DFT results

With vdW-DF-cx, we obtain for YSc6InN8 (Cmmm) (+3% biaxial strain in the (001) plane) a calculated energy gap of 0.32 eV.
Calculations on GaAl2P3 (I-4m2) (+1% biaxial strain in the (100) plane) with PBE0@PBE yield a calculated energy gap of 2.84 eV.